Crystal & Space group & Theory & Compression modulus [GPa] \\
\hline
Y6NiAl2 & P-62m & r2SCAN & 57 \\
Ho3Pd4Ge4 & Immm & r2SCAN & 125 \\
Zr4InPN2 & P-6m2 & r2SCAN & 159 \\
Zr2TiN2 & C2/m & r2SCAN & 203 \\
SrY8 & Fmmm & r2SCAN & 35 \\
Sr2Au3Ge & Pmm2 & r2SCAN & 59 \\
ThMn12-type YFe12 & - & r2SCAN & 140 \\
Zr2Ni2In & P4/mbm & r2SCAN & 139 \\
CaMg6NiO8 & P4/mmm & r2SCAN+U & 160 \\
ordered Ga0.5Al0.5Te & Pnma & r2SCAN+rVV10 & 28 \\
SiI3 & R-3 & r2SCAN+rVV10 & 9 \\
VRu3P2 & Pmc2_1 & r2SCAN & 242 \\
LaGaSe2 & C2 & r2SCAN+rVV10 & 64 \\
NiGaTe & R-3m & r2SCAN+rVV10 & 54 \\
ZnSn2O5 & Cmcm & r2SCAN & 160 \\
TiTa2C2 & C2/c & r2SCAN & 233 \\
Pt6Cu5Al & Cmmm & r2SCAN & 215 \\
Sc5Zr4N10 & C2/m & r2SCAN & 216 \\
Ba2Zn3Ga & Cm & r2SCAN & 30 \\
Ga4Te3 & Pnnm & r2SCAN+rVV10 & 35 \\
BaYPd2As2 & P-3m1 & r2SCAN & 84 \\
SrFeNiAs2 & I-4m2 & r2SCAN & 69 \\
Au3AlBi2 & Pm & r2SCAN & 78 \\
RuRh2Pd2 & P-3m1 & r2SCAN & 242 \\